crystal & space group & case & method & cell volume per atom [Å^3/atom] \\
\hline
cubic double perovskite ScPb2TaO6 & - & - & GGA-PBEsol & 13 \\
PtNi8 & I4/mmm & FM & GGA-PBEsol & 11 \\